DFT results

Calculations on Ti₂ZrN₃ in Immm with GGA-PBE yield a mean atomic volume of 10.5 Å3/atom.

Calculations on a (112̄0)-oriented surface of Ba₂N in R3̄m (9.9 Å thick film) with GGA-PBEsol yield a WF of 2.17 eV.